{"compound": "TiV5Cr2", "space_group": "I4/mmm", "method": "LDA", "computed electronic band gap [eV]": 0.0}
{"compound": "VRh₂Ga", "space_group": "I4/mmm", "method": "r²SCAN", "unit cell dimension a [Å]": 3.974, "length of lattice vector c [Å]": 6.899, "D_calc [g cm⁻³]": 9.952, "mean nearest-neighbor separation [Å]": 2.631}
{"compound": "ScNbO4", "space_group": "Cmmm", "system": "-0.8% uniaxial strain along [100]", "method": "SevenNet-l3i5 (machine-learned potential)", "average volume per atom [A^3/atom]": 12}
{"compound": "Sc₂MnCuC", "space_group": "P4/mmm", "method": "HSE06", "remark": "not the ground state", "net magnetization [μ_B/atom]": 0.6}
{"compound": "TiSn₂", "space_group": "Fddd", "method": "HSE06", "computed electronic band gap [eV]": 0.0}
{"compound": "AgCd₂AlSe₄", "space_group": "P1", "system": "ordering with P1 symmetry, 54% of pairs unlike", "method": "PBEsol", "computed electronic band gap [eV]": 0.0}
{"compound": "PbZn₂O₃", "space_group": "Immm", "system": "at p = 2.5 GPa", "method": "DD-RSH-CAM+SOC", "computed electronic band gap [eV]": 3.0}
{"compound": "Au₂CuIn", "space_group": "Pmmn", "method": "r²SCAN", "electronic density of states near the Fermi level (within about 0.2 eV) [states/eV per atom]": 0.292}
{"compound": "IrAuS₄", "space_group": "P2/m", "system": "(001) biaxial strain, ε = +2.25%", "method": "ωB97X", "computed electronic band gap [eV]": 5.6}
{"compound": "Al4B2P5Sb", "space_group": "P3m1", "method": "M06-SX", "computed electronic band gap [eV]": 0.0}
{"compound": "CoZn₆Pd", "space_group": "P4/mmm", "method": "PET-MAD-S 1.6 (machine-learned potential)", "average volume per atom [A^3/atom]": 13}
{"compound": "InGaF6", "space_group": "R-3", "method": "MN15-L", "me* [mₑ]": 0.45}